Simulation summary

cubic Zr₄C₃N in Pm3̄m / PBE (remark: doubtful: it includes the strain energy of another functional's geometry) / excess enthalpy over a mechanical mixture of Fm3̄m ZrC and Fm3̄m ZrN -43.22 meV atom⁻¹